| Formula | Space group | Case | Method | Remark | Result |
|---|---|---|---|---|---|
| unsupported (100) nanosheet comprising 6 cationic layers of orthorhombic Pca21-Hf$_{0.5}$Zr$_{0.5}$O$_2$ | - | P ∥ c, alternating Hf/Zr planes, 1 O_ads (peroxo) per face per 26 Å² | HSE06 on r2SCAN+rVV10 geometries | not checked against measurements | surface energy (mean of both faces, relative to the crystal and free O2 at 0 K) 1.60 J/m2; energy relative to the bulk monoclinic (P21/c) phase and free O2 at 0 K 491.8 meV per cation; energy of the crystal that it was cut from relative to the bulk monoclinic (P21/c) phase 66.5 meV per cation; energy change from the bare film (per O added as a peroxide, taking up O2, negative if favorable) 0.246 eV; vacuum level at the polarization's positive face minus that at its negative face -0.19 eV; change in ionisation energy from the bare film (from the bulk band edge, mean of both faces) -0.13 eV |
| amorphous InGaZnO4 | - | In atom (neighbours O at 2.10, 2.13, 2.15, 2.18, 2.29 and 2.31 Å; nearest metal Zn at 3.10 Å; 4.4 Å from the defect) at an O vacancy holding one H (charge 0; as H on metal; the missing O was bonded to 1 In, 1 Ga and 1 Zn; nearest metals Ga at 1.6 Å, In at 1.8 Å, Ga at 2.6 Å, Ga at 3.5 Å and Ga at 3.6 Å) | LAK on r2SCAN geometries | a learned potential made the glass; the structure isn't a minimum in HSE06; this form is never the stable one in HSE06 | net s spin on the atom (in its PAW sphere) 0.002 electrons; net p spin on the atom (in its PAW sphere) 0.000 electrons; net d spin on the atom (in its PAW sphere) 0.001 electrons |
| He–Lu pair (neutral atoms, isolated) | - | most stable electronic state found, E = 0 for the dissociated atoms | scalar-relativistic MP2 | not checked against measurements | interaction energy (0.35 Å apart) 647.8 eV; interaction energy (0.4 Å apart) 457.0 eV; interaction energy (0.45 Å apart) 329.4 eV; interaction energy (0.5 Å apart) 241.4 eV; interaction energy (0.6 Å apart) 135.5 eV; interaction energy (0.7 Å apart) 81.04 eV |
| Si dangling bond (backed by three Si) near the interface of SiO2 on Si(001) under 1.5% biaxial compression | - | 0.9 Å deep in Si, measured from interface 2 | TASK | one site in one model; shallow levels aren't counted | stable charge with the Fermi level at the VBM of Si 0.00 e; stable charge with the Fermi level at the CBM of Si -1 e |
| initially bare MgO(100), after adsorbing 2.8 HF per nm² | - | removal of one surface atom as MgF2(g), 1.41 nm² cell | RPBE//r2SCAN+rVV10 | not checked against measurements; a rebuilt layer, which a real surface needn't reach; an upper bound | removal energy (at the easiest site found, with any ligands taken from the surface) 2.91 eV |
| TiN | Fm-3m | F migration by the interstitial mechanism, under 1 bar of F2, as if the solution stayed dilute and no compound formed | r2SCAN + harmonic transition-state theory | not checked against measurements | log10 of the permeability in atoms/(m s) (100 °C) -29.2; log10 of the permeability in atoms/(m s) (400 °C) -8.1; log10 of the permeability in atoms/(m s) (800 °C) 1.8 |
| amorphous HfO$_2$ with 6.7 OH/nm² | - | reaction O-H* + Hf(OtBu)4 → O-Hf(OtBu)3* + tBuOH (Hf(OtBu)4 = tetrakis(tert-butoxo)hafnium) at a full inhibitor layer of bis(dimethylamino)dimethylsilane (bound by SiMe2(NMe2)2 + H* → SiC4H12N* + C2H7N; 1.7 per nm²), A = 1.19 nm² per cell | r2SCAN+rVV10 | a surface atom is drawn up, over an unknown barrier; an unconfirmed saddle; one patch of a glass that a learned potential made | Bader charge of the reacting H atom at the transition state 0.60 e; Bader charge of the reacting Hf atom at the transition state 2.65 e |
| Ne–W pair (neutral atoms, isolated) | - | head-on impact, CM-frame energies, lowest electronic state obtained | scalar-relativistic r2SCAN | not checked against measurements; lacks spin-orbit coupling, which matters here | distance of closest approach (at 1 eV) 2.135 Å; distance of closest approach (at 3 eV) 1.788 Å; distance of closest approach (at 10 eV) 1.475 Å; distance of closest approach (at 30 eV) 1.227 Å; distance of closest approach (at 100 eV) 0.943 Å; distance of closest approach (at 300 eV) 0.718 Å |
| clean C54 TiSi$_2$(001) surface | - | surface Si atom (bonded to Si and 4 Ti, and to Si of the adsorbate; 0.2 Å above the adsorbate-free surface's top heavy atom) beside reacted SiMe3Cl (split into C3H9Si (on Si and Ti) and Cl (on Ti)), 0.64 nm⁻² coverage | r2SCAN on r2SCAN+rVV10 geometries | the thin slab distorts; the surface is metastable, as it has a lower form; other products may be lower | Bader charge of Si (ground state) -0.48 e; Bader charge of Si (with the core hole, counting its charge) -1.27 e |
| AlBrI$_3$* → AlI$_3$* + Br* on the Al-terminated Al$_3$Ti(110) surface | - | - | r2SCAN+rVV10//rev-vdW-DF2 | the same calculation in rev-vdW-DF2 missed its lab check | activation barrier from the adsorbed reactant 0.95 eV |
| uncovered (0001) face of ruthenium | - | band of the umbrella of CH3 bonded to C (one mode per cell) at the reacting site before the step Et* + H* → C2H6 (earlier: C2H6 dissociates at a bond to H), in-plane cell area of 1.0 nm² | r2SCAN+rVV10 | such values missed their lab check in r2SCAN+rVV10 | harmonic wavenumber 1377 cm-1; harmonic wavenumber with D in place of H 1079 cm-1 |
| amorphous In-Ga-Zn-O (In:Ga:Zn = 5:1:6) | - | In atom (bonded to 5 O and 1 H; to 5 O without the defect; 2.18 Å from the defect) at interstitial H (charge -1; as H on metal; nearest metals In at 1.9 Å, In at 2.0 Å, In at 2.2 Å, Zn at 2.9 Å and In at 3.5 Å) | LAK on r2SCAN geometries | such values missed their lab check, which had only other elements; a learned potential made the glass; usually not the lowest form at this charge; includes a lasting rearrangement of the glass | quadrupole coupling C_Q of ¹¹⁵In -263 MHz |
| clean (110) facet of W | - | reaction HfCl4 → HfCl3* + Cl* at a full inhibitor layer of p-toluidine (bound by toluidine → C7H8N* + ½ H2; 2.0 per nm²), A = 1.48 nm² per cell | rev-vdW-DF2//r2SCAN+rVV10 | not checked against measurements | reaction energy (from the separated reactants to the adsorbed products) -0.59 eV |
| cobalt monoaluminide | Pm$\bar{3}$m, #221 | freestanding NW (wire axis ∥ [100], D = 1.74 nm), Al$_{30}$Co$_{30}$ per period, 60 atoms in total | r2SCAN on rescaled PBEsol geometries | not checked against measurements | excess energy over the bulk crystal (0 K) 0.417 eV/atom; excess energy per nominal surface area (0 K) 2.60 J/m² |
| the gas-phase dissociative ionization e⁻ + CuCl(PMe3) → Cu(PMe3) + Cl⁺ + 2 e⁻ | - | - | ωB97M-V//ωB97X-D3(BJ) | not checked against measurements | thermochemical threshold energy at 0 K 18.18 eV |
| surface reaction CH$_2$CCHC_ads → CHCCHC_ads + H_ads on IrAl(110), Al/Ir termination | - | - | rev-vdW-DF2 | this method missed its lab check | activation barrier from the adsorbed reactant 0.73 eV |